Sn2SiS6 (C2/c) by r2SCAN+rVV10 → lattice thermal conductivity along the a axis at 300 K from the Boltzmann transport equation with r2SCAN 1.09 W/(m K), b-axis κl at T = 300 K obtained by solving the BTE with the r²SCAN functional 0.73 W/(m K), lattice thermal conductivity along the c axis at 300 K (BTE, r2SCAN) 0.62 W/(m K), Λ at κ_cum/κL = 0.5 (r2SCAN phonon BTE, 300 K) 11.5 nm, average lattice thermal conductivity κL at 300 K without isotope scattering (Boltzmann transport equation, r2SCAN) 0.83 W/(m K), Γ_4ph/Γ_total of heat-carrying phonons at 300 K (r2SCAN, BTE) 30.2 %
Li2CuIn (F-43m) by r2SCAN → bulk elastic modulus 53 GPa